| Formula | Case | Method | Remark | Result |
|---|---|---|---|---|
| ZnO (P63mc) with Ta on 1.39% of the Zn sites (5.9×10²⁰ cm⁻³) | periodic array of neutral dopants, at the undoped r2SCAN lattice, site symmetry 3m, no spin-orbit coupling | TASK on r2SCAN geometries | not checked against measurements; another form is close in energy, and other methods may prefer it | Fermi energy measured from the bottom of the conduction band in the dopant-free host with as many added electrons and a uniform neutralizing background 0.793 eV |
| hydroxyl-terminated α-Al2O3(0001) at a bridging OH coverage of 15.3 nm⁻² | C atom (in a molecule with no bond to the surface; bonded to 2 H, N and C; one of 2 alike) of intact adsorbed trimethyl(pyrrolidino)silane, adsorbed at an areal density of 0.73/nm² | HSE06 ΔSCF on r2SCAN+rVV10 geometries | not checked against measurements | core-level C 1s binding-energy shift (relative to C bonded to 2 H, N and C in gaseous SiMe3(NC4H8)) -0.88 eV |
| amorphous phase of In-Ga-Zn-O with 10:1:1 cation stoichiometry | In atom (bonded to 5 O at 2.06 to 2.30 Å), sample 6, generated by quenching, no defect introduced | LAK on r2SCAN geometries | such values missed their lab check, which had only other elements; a learned potential made the glass | C_Q(¹¹⁵In) -187 MHz |
| stack of ZrO2 (monoclinic, (010) orientation) between TiN(001) electrodes with its oxygen content raised by 5.5 atoms/nm² | O atom (bonded to 3 Zr at 2.02 to 2.12 Å; 3.5 Å from the defect's centre; 4.2 Å into the monoclinic ZrO2(010) from the electrode's outer plane) at interstitial F (2.1 Å into the monoclinic ZrO2(010) from the electrode's outer plane) in a stack | r2SCAN ΔSCF | atoms' shifts narrowly missed their lab check; one small model of the interface; includes a wider rearrangement of the stack; the shift's zero is unsure by a few tenths of an eV | O 1s BE shift (zero at the mean line of defect-free monoclinic ZrO2(010), 3–5.5 Å from the metal) -0.18 eV |